First-principles data

Q: What does DFT-r2SCAN give for an O atom (bonded to 4 In; 3.83 Å from the defect) at interstitial H (charge -1; as H on metal; nearest metals In at 1.8 Å, Zn at 2.3 Å, Zn at 2.7 Å, Zn at 2.9 Å and Zn at 3.0 Å) in amorphous In-Zn oxide (In:Zn = 1:1) (remark: such values missed their lab check; a learned potential made the glass; usually not the lowest form at this charge; includes a lasting rearrangement of the glass)?
A: The NQCC C_Q for ¹⁷O is 0.96 MHz and the quadrupolar asymmetry parameter η_Q is 0.35.

Task: estimate the r²SCAN ΔSCF on r²SCAN+rVV10 geometries result for a C atom (bonded to 2 H and 2 C; the lower in binding energy of 2 such) of intact adsorbed BuSH on dehydrated amorphous SiO2 with strained, exposed Si sites and 1.4 free OH/nm² (coverage 0.69 per nm²) (remark: its lab check passed, but had no case like this; one small patch, and a learned potential made the glass; the surface is metastable, as it has a lower form).
Answer: E_B(C 1s) (adsorbate-free surface E_vac = 0, calibrated to one experimental line) 290.74 eV